monoclinic TiMgSi₂O₇ (space group C2) | SevenNet-0 (machine-learned potential) | min. optical phonon freq. at Γ (imag. as negative): -83.39 cm^-1
trigonal Ga₃Mn₂ (space group P3̄m1) | PBEsol+DMFT | largest long-lived d-shell local moment in the paramagnetic state: 1.848 Bohr magnetons | largest equal-time local magnetic moment of any d shell: 2.586 Bohr magnetons
CoNb6 (space group I4/mmm), +0.75% uniaxial strain along [001] | TASK | N(E) within ~0.2 eV of EF: 0.995 states/eV per atom
ScInSi2O7 (space group Imma), -2% biaxial strain in the (001) plane | DFT-r2SCAN | V/N: 9.1 A^3/atom
orthorhombic CuCoRu₂W₄ (space group Amm2) | rev-vdW-DF2 (remark: doubtful: it includes the strain energy of another functional's geometry) | E_f: 0.13 eV/atom
Mg2SiTe4 (space group I-42m) | optPBE-vdW | V/N: 35.2 A^3/atom
tetragonal ordered Ca₃Si₀.₅Ge₀.₅O (space group P4/mmm) | DFT-r2SCAN | E_f: -1.69 eV/atom
orthorhombic Ni₂Pt₂CoFe₃ (space group Pmmm), +1.5% uniaxial strain along [100], other dimensions held | DFT-PBEsol | N(E) within ~0.2 eV of EF: 0.773 states/eV per atom | spin polarization near the Fermi level: -42.87 % | maximum local spin moment: 2.809 Bohr magnetons | total energy per atom referenced to zero strain: 2.536 meV/atom | applied uniaxial stress (σ > 0 for tension): 4.693 GPa
Mg7S3Te4 (space group R3m) | SevenNet-0 (machine-learned potential) | V/N: 29.2 A^3/atom
rhombohedral Al₅In₂Sb₆As (space group R3m), -3% biaxial strain in the (0001) plane | DFT-r2SCAN | total energy per atom referenced to zero strain: 20.70 meV/atom | mean in-plane stress (negative in compression): -3.821 GPa
trigonal ordered ZrSnS₂.₅Se₁.₅ (space group P3m1) | rev-vdW-DF2 | V/N: 23.8 A^3/atom
HfTiTe4 (space group P2/m) | v2-sregTM | N(E) within ~0.2 eV of EF: 0.333 states/eV per atom